We ran AM05 on the (010) surface of CsBC2F8 (space group P21/m, no. 11) (film thickness 7.5 Å) (remark: doubtful: it includes the strain energy of another functional's geometry) and found that its surface energy γ is 0.07 J/m2.

We ran PBEsol on Zn2Si2PSb2As (space group C2, no. 5) and found that its formation energy from the elements is -0.04 eV/atom.

When the (110) surface of ZrW2MoN2 (space group P4mm, no. 99) (film thickness 4.3 Å) is calculated with optPBE-vdW (remark: doubtful: it includes the strain energy of another functional's geometry), the surface energy γ is 1.78 J/m2.

When NbTe4 (niobium tetratelluride) (space group P4/mcc, no. 124) is calculated with PET-OMAD-S (machine-learned potential), the highest Gamma-point phonon wavenumber of the calculated cell is 226.0 1/cm.